- monoclinic gallium(II) telluride, 2D sheet, 2 layers: HSE06@PBE electron affinity χ 3.4 eV
- (11-20)-oriented rhombohedral GaAlNAs surface (space group No. 160), 3.5 Å film: PBE electron affinity χ 3.3 eV
- rhombohedral GeSb2SeTe3 (space group No. 160), 2D sheet, 1 layer: r²SCAN+rVV10 (remark: doubtful) electron affinity χ 4.8 eV
- trigonal MoSSe (space group No. 164), 2D sheet, 1 layer: HSE06 (remark: doubtful) electron affinity χ 3.4 eV
- (010)-oriented monoclinic Al4P2AsSb surface (space group No. 8), 10.1 Å film: HSE06@PBE electron affinity χ 4.3 eV
- GePtS2Se2, Sb substituting for Se in a sheet, 1 in 12: HSE06 (remark: doubtful) electron affinity χ 5.7 eV
- (010)-oriented orthorhombic hafnium titanate surface (space group No. 18), 7.6 Å film: PBE electron affinity χ 3.8 eV
- (11-20)-oriented rhombohedral LAO surface (space group No. 167), 10.7 Å film: PBE+D3 electron affinity χ 2.4 eV
- Li4SrP2 (space group R-3m), (10-10) surface, 6.1 Å film: PBE electron affinity χ 2.9 eV
- NaInTe2 (space group I4/mcm), (101) surface, 10.8 Å film: PBEsol+D3(BJ) electron affinity χ 3.9 eV
- (11-20)-oriented rhombohedral Hg2AsI surface (space group No. 160), 6.7 Å film: PBE electron affinity χ 3.8 eV
- aluminium phosphide, (110)-oriented film, about 12 Å thick, with N for the outermost P: PBEsol electron affinity χ 4.3 eV
- B2NP (space group R3m), (11-20) surface, 5.8 Å film: r²SCAN electron affinity χ 4.1 eV
- ZnTiO2Cl2, S_Cl (next to 2 Ti) in a sheet, 1 in 8: HSE03 (remark: doubtful) electron affinity χ 6.3 eV
- (100)-oriented tetragonal InGaTe5 surface (space group No. 82), 11.9 Å film: RPBE electron affinity χ 4.2 eV
- monoclinic HgPSe3 (space group No. 15), 2D sheet, 1 layer: r²SCAN+D3(BJ) electron affinity χ 4.2 eV
- carbon, Li_C in a sheet, 1.39% Li: HSE06 (remark: doubtful: the k-mesh, or the interpolation on it, may be too coarse) electron affinity χ 3.5 eV
- germania, (001)-oriented film, about 9 Å thick: PBE electron affinity χ 6.1 eV
- (010)-oriented monoclinic Ba2BiTaO6 surface, 9.1 Å film: PBE electron affinity χ 3.5 eV
- BaPbSn2F8, 2D sheet: PBE electron affinity χ 1.7 eV
- zirconium dioxide, (001)-oriented film, about 8 Å thick, with Se for the outermost O: SCAN electron affinity χ 5.0 eV
- Cd3Se2S (space group Imm2), (100) surface, 8.6 Å film: r²SCAN electron affinity χ 4.3 eV
- orthorhombic WMo3O12 (space group No. 38), 2D sheet, 1 layer: HSE06@PBE (remark: doubtful) electron affinity χ 7.4 eV
- monoclinic Si3GeC2O4 (space group No. 5), 2D sheet, 2 layers: r²SCAN+D3(BJ) (remark: doubtful) electron affinity χ 4.1 eV
- (11-20)-oriented wurtzite gallium antimonide surface (space group No. 186), 8.5 Å film: PBE+D3 electron affinity χ 3.7 eV; vs measured: GaSb (zinc blende, F-43m): electron affinity = 4.06 eV
- (110)-oriented tetragonal aluminium tantalate surface (space group No. 109), 9.2 Å film: LAK electron affinity χ 4.6 eV
- trigonal Sc2Ge2S5 (space group No. 164), 2D sheet, 2 layers: HSE06 electron affinity χ 4.8 eV
- (001)-oriented OII-hafnia surface, 9.8 Å film: r²SCAN electron affinity χ 3.5 eV; vs measured: HfO2 (phase not stated): electron affinity = 2.7 eV
- Si2CN4 (space group Aea2), (100) surface, 13.8 Å film: PBE0@PBE electron affinity χ 2.0 eV
- (010)-oriented orthorhombic CdZnSe2 surface (space group No. 26), 21.6 Å film: r²SCAN electron affinity χ 4.3 eV
- (11-20)-oriented rhombohedral SnGe4SeTe4 surface (space group No. 160), 8.4 Å film: HSE03 electron affinity χ 4.0 eV
- (100)-oriented β-GaAlO3 surface, 5.9 Å film: HSE06@PBE electron affinity χ 3.5 eV